DFT results

With r²SCAN, we obtain for neutral v_Nb in TiNbC2 [R-3m] (simulation box of 28 atoms) a density of states within about 0.4 eV of the Fermi level of 0.242 states/eV per atom.
With GGA-PBEsol, we obtain for a neutral Ta vacancy (site 3 of 4) in Ta3CN2 [Pmm2] (24-atom cell) a density of states within about 0.4 eV of the Fermi level of 0.338 states/eV per atom.
Calculations on Ag2Al5 [R-3m] with revPBE (remark: doubtful) yield a density of states within about 0.4 eV of the Fermi level of 0.358 states/eV per atom.
Calculations on Ru5Rh2 [C2/m] with r²SCAN yield a density of states within about 0.4 eV of the Fermi level of 1.031 states/eV per atom.
Calculations on Zn_Mg (site 3 of 3) in LiMg7 [P-6m2] (+0.5% (0001) epitaxial strain, dopant fraction 1/21) with LDA yield a density of states within about 0.4 eV of the Fermi level of 0.384 states/eV per atom.
With GGA-PBE, we obtain for neutral Pd_Si (next to 3 Ni and 6 Pd) in PdNiSi [P31m] (simulation box of 27 atoms) a density of states within about 0.4 eV of the Fermi level of 0.440 states/eV per atom.
Calculations on NiIr3 [Pm-3m] with LDA yield a density of states within about 0.4 eV of the Fermi level of 1.460 states/eV per atom, a spin polarisation near the Fermi level of -1.97 % and a largest spin moment on one atom of 0.563 μB.
With GGA-PBEsol, we obtain for Sn substituting for Re (12-fold site) in Re3N [Amm2] (under +3% of biaxial strain in the (11-20) plane, 1 in 24) a density of states within about 0.4 eV of the Fermi level of 0.509 states/eV per atom.
With r²SCAN, we obtain for MnP-type NiSi [Pnma] a density of states within about 0.4 eV of the Fermi level of 0.268 states/eV per atom.
With GFN1-xTB (tight binding), we obtain for neutral v_Si (next to 4 C) in GeSi3C3Sn [P3m1] (simulation box of 32 atoms) a density of states within about 0.4 eV of the Fermi level of 0.190 states/eV per atom.
Calculations on a neutral Al vacancy in Ir3Al [Pm-3m] (32-atom cell) with LDA yield a density of states within about 0.4 eV of the Fermi level of 0.948 states/eV per atom.
Calculations on Y3ScCu4 [Im-3m] with GGA-PBE yield a density of states within about 0.4 eV of the Fermi level of 0.771 states/eV per atom.
Calculations on neutral Li_i in CSi9 [I-4m2] (simulation box of 50 atoms) with r²SCAN yield a density of states within about 0.4 eV of the Fermi level of 0.083 states/eV per atom.
With GGA-PBEsol, we obtain for IrPtSi2 [P21/m] a density of states within about 0.4 eV of the Fermi level of 0.159 states/eV per atom.
Calculations on B substituting for C (site 3 of 4) in Si2CGe [P3m1] (1 in 12) with GGA-PBE yield a density of states within about 0.4 eV of the Fermi level of 0.158 states/eV per atom.
Calculations on In_Hf in ordered Hf0.5Zr0.5SeTe [P-3m1] (1/4 substitution) with r2SCAN+rVV10 yield a density of states within about 0.4 eV of the Fermi level of 0.206 states/eV per atom.